Q: What does DFT-r2SCAN give for Si₃C₅ (P4̄3m)?
A: The enthalpy of formation is 0.18 eV atom⁻¹.

Q: What does DFT-PBE give for Al₅Ru₂Ce (Immm)?
A: The enthalpy of formation is -0.51 eV atom⁻¹.

Task: estimate the DFT-r2SCAN result for K₂Tl₄C₃O₉ (Cm).
Answer: enthalpy of formation -1.43 eV atom⁻¹

Task: estimate the DFT-r2SCAN result for Cu₄Sc₃Ge₂ (P6̄2m) (no spin).
Answer: enthalpy of formation -0.56 eV atom⁻¹

Q: What does r²SCAN0 give for disodium metasilicate (Cmc2₁)?
A: The enthalpy of formation is -2.59 eV atom⁻¹.
When it is measured, the formation enthalpy is -1554.9 kJ/mol, or -2.6859 eV/atom (298 K).

Q: What does DFT-PBE give for Na₃BF₄I₂ (P4̄2₁m)?
A: The enthalpy of formation is -2.26 eV atom⁻¹.

Q: What does DFT-r2SCAN give for SnHgNb₄Ti₂ (Pmmm)?
A: The enthalpy of formation is -0.11 eV atom⁻¹.

Task: estimate the DFT-r2SCAN result for Ni₂LuB₂ (I4/mmm) (no spin).
Answer: enthalpy of formation -0.55 eV atom⁻¹

Task: estimate the r²SCANh result for vanadium(III) oxyhydroxide (Pc).
Answer: enthalpy of formation -2.18 eV atom⁻¹

Task: estimate the r²SCAN+rVV10 result for sodium bisulfide (P2₁/m).
Answer: enthalpy of formation -0.82 eV atom⁻¹
When NaHS (R-3m) is measured, the formation enthalpy is -56.3 kcal/mol, or -0.814 eV/atom.

Task: estimate the DFT-r2SCAN result for Rb2KHoF6 (Fm-3m).
Answer: enthalpy of formation -3.57 eV atom⁻¹

Task: estimate the DFT-r2SCAN result for ZnRh₆Mo₂W (P2₁/m) (no spin).
Answer: enthalpy of formation -0.23 eV atom⁻¹